DFT results

[r²SCAN+rVV10 with HSE06 band edges] tetragonal AgTaF₆(102) deposited on rhombohedral KLaTe₂(112̄0): VBO (film − the substrate) = -2.92 eV, CBO (film − the substrate) = 0.32 eV
[r²SCAN+rVV10] I4/mmm K2HgO2(001) on P41212 MgAs4(101): ideal work of separation (W_sep) = 0.49 J m-2, shortest nearest-neighbor distance across the interface = 1.91 Å, dipole potential step across the interface = -1.67 eV
[r²SCAN+rVV10] rhombohedral AlF₃(011̄2)/rhombohedral GaF₃(011̄2) interface: ideal work of separation (W_sep) = 2.10 J m-2, shortest nearest-neighbor distance across the interface = 1.80 Å, dipole potential step across the interface = 0.38 eV
[HSE06] cubic ZnS(110) deposited on tetragonal Si₃Ge(112) [diamond structure (110)] (remark: not checked against measurements): VBO (film − the substrate) = -1.91 eV, CBO (film − the substrate) = 0.66 eV
[r²SCAN] crystalline MoNi on amorphous Al2O3 with 2 O/nm² between them (remark: a learned potential made the glass): work function of the metal surface exposed by separating the interface = 4.660 eV, rigid work of separation = 2.366 J m-2
[r²SCAN with HSE06 band edges] Fe contact on GaN(0001̄) (remark: this method failed its lab check): Schottky barrier to the conduction band = 0.86 eV, Schottky barrier to the valence band = 2.29 eV; vs observed: Fe on GaN: Schottky barrier for electrons = 0.85 eV (n-type, chemically cleaned, air-exposed, I-V)
[r²SCAN+rVV10] Nb(110) bonded to TaN(101̄0) (tungsten carbide type): metal–substrate distance = 1.78 Å
[r²SCAN+rVV10] Ca(111) bonded to In₂O₃(110) (bixbyite type) (remark: the interface didn't stay intact; this method failed its lab check): separation work = 3.28 J m-2, W_adh (upper limit 2 × metal surface energy) = 1.12 J m-2, wetting angle = 0 deg
[r²SCAN+rVV10 with HSE06 band edges] P63/mmc Ti2AlN(0001) on I-42m Zr3GeO8(101) (remark: this method failed a lab check: a barrier's change between two metals on one substrate): Schottky barrier to the conduction band = 0.93 eV, Schottky barrier to the valence band = 4.79 eV
[r²SCAN+rVV10] SiO₂(001) (I4̄2d)/bcc Nb(100) interface (remark: an idealized interface; this method failed its lab check): inverse areal capacitance of the interface with ions free to relax = -2.7 m²/F, extra SiO₂-equivalent thickness with electronic and lattice screening = -0.9 Å
[r²SCAN with hybrid band edges] a-Ta₀.₉Al₀.₁O₂.₄ on top of 1L-WSe₂ (remark: a learned potential made the glass; this method failed its lab check): CBO (insulator − the semiconductor) = 0.254 eV, VBO (semiconductor − the insulator) = 3.731 eV
[r²SCAN+rVV10] palmierite-type Sr₃V₂O₈(011̄2)/SiC(110) (F4̄3m) interface: ideal work of separation (W_sep) = 1.57 J m-2, shortest nearest-neighbor distance across the interface = 1.68 Å, dipole potential step across the interface = -2.89 eV
[r²SCAN+rVV10] Pm-3m ScPd3(111) on R-3m Cs2O(0001) (remark: this method failed a lab check: work of separation): ideal work of separation (W_sep) = 0.64 J m-2
[r²SCAN+rVV10] Rh(111) bonded to FeSi-type RhSi(001): metal–substrate distance = 1.86 Å
[r²SCAN+rVV10 with HSE06 band edges] cubic HfO₂(111) deposited on tetragonal Sr₃SiO₅(101): VBO (film − the substrate) = -0.75 eV, CBO (film − the substrate) = -0.93 eV
[r²SCAN+rVV10] W(110) on ZnF2(100) (rutile structure) (remark: the interface didn't stay intact; this method failed a lab check: a work of adhesion's change between two substrates): separation work = 1.72 J m-2, W_adh (upper limit 2 × metal surface energy) = 1.72 J m-2, wetting angle = 124 deg